Simulation summary

Compound	Space group	System	Functional	Energy of fluorine adsorption with the regularized-restored SCAN (r²SCAN) functional [eV]
rhombohedral intermetallic Zr$_{2}$NiAl$_{3}$	R$\bar{3}$m, no. 166	(10$\bar{1}$1) facet	r2SCAN meta-GGA	-2.164
Ta4Co4Si7	I4/mmm	(100) surface	r2SCAN meta-GGA	-1.374
orthorhombic Ni$_{4}$Nb$_{2}$O$_{9}$	Pbcn, no. 60	(010) facet, slab: large	r2SCAN meta-GGA	-0.899
tetragonal Nb$_{5}$GaSb$_{2}$ (niobium gallium antimonide)	I4/mcm, no. 140	(110) facet, slab: large	r2SCAN meta-GGA	-2.314
tetragonal intermetallic MnCo$_{4}$Ga$_{5}$	P4/mmm, no. 123	(001) facet	r2SCAN meta-GGA	-1.495
tetragonal BaNb$_{7}$O$_{9}$ (barium niobium oxide)	P4/mmm, no. 123	(001) facet	r2SCAN meta-GGA	-1.858
cubic intermetallic Nb$_{6}$PdPt	Pm$\bar{3}$, no. 200	-	r2SCAN meta-GGA	-2.395
FeCo6Al5	P-3m1	(11-20) surface, slab: large	r2SCAN meta-GGA	-1.123
HfZrN2	R-3m	(10-14) surface	r2SCAN meta-GGA	-2.588
rhombohedral Zr$_{5}$BN$_{4}$	R$\bar{3}$m, no. 166	(10$\bar{1}$10) facet, slab: large	r2SCAN meta-GGA	-2.439
cubic intermetallic Ti$_{4}$WIr$_{3}$	Im$\bar{3}$m, no. 229	(110) facet, slab: large	r2SCAN meta-GGA	-2.463
tetragonal intermetallic Nb$_{3}$Ga$_{2}$	P4/mbm, no. 127	(201) facet, slab: large	r2SCAN meta-GGA	-2.06
tetragonal intermetallic Zr$_{2}$Cu	I4/mmm, no. 139	(110) facet	r2SCAN meta-GGA	-2.995
orthorhombic intermetallic ZrFeAl	Amm2, no. 38	(100) facet	r2SCAN meta-GGA	-1.994
Ti3TcZn2	P4/mmm	(110) surface	r2SCAN meta-GGA	-2.38
Zr3Ga5	Cmcm	(111) surface	r2SCAN meta-GGA	-1.936
orthorhombic intermetallic LaCu$_{3}$	Cmcm, no. 63	(010) facet, slab: large	r2SCAN meta-GGA	-2.833
orthorhombic intermetallic La$_{2}$IrCu$_{3}$	Pmmn, no. 59	slab: large	r2SCAN meta-GGA	-2.336
rhombohedral intermetallic ZrNb$_{2}$Fe$_{9}$	R$\bar{3}$m, no. 166	(0001) facet	r2SCAN meta-GGA	-2.055
trigonal Ta$_{3}$C$_{2}$ (tantalum carbide)	P$\bar{3}$m1, no. 164	(01$\bar{1}$7) facet	r2SCAN meta-GGA	-2.53
monoclinic intermetallic FeCo$_{6}$	C2/m, no. 12	(010) facet	r2SCAN meta-GGA	-0.886
α-Ti	P63/mmc	(0001) surface, slab: large	r2SCAN meta-GGA	-3.159
rhombohedral Cu$_{6}$Ge (copper germanide)	R$\bar{3}$, no. 148	slab: large	r2SCAN meta-GGA	-0.282
Ti3O5	Cmcm	(110) surface, slab: large	r2SCAN meta-GGA	-2.018
L12 ZrAl3	Pm-3m	(111) surface	r2SCAN meta-GGA	-1.293
AlTi$_{4}$N$_{3}$ MAX phase	-	(10$\bar{1}$0) facet	r2SCAN meta-GGA	-2.186
Ti4Cu2O	Fd-3m	(111) surface	r2SCAN meta-GGA	-3.026
cubic Zr$_{8}$C$_{7}$ (zirconium carbide)	Fm$\bar{3}$m, no. 225	(100) facet, slab: large	r2SCAN meta-GGA	-2.883
tetragonal intermetallic ZrTiIr	P4/nmm, no. 129	(001) facet, slab: large	r2SCAN meta-GGA	-2.783
Hf2Ta2C3	C2/m	-	r2SCAN meta-GGA	-2.862
orthorhombic Zr$_{2}$ZnN (zirconium zinc nitride)	Cmcm, no. 63	(150) facet	r2SCAN meta-GGA	-2.40
hexagonal Nb$_{4}$SiC$_{3}$	P6$_{3}$/mmc, no. 194	(10$\bar{1}$0) facet	r2SCAN meta-GGA	-1.926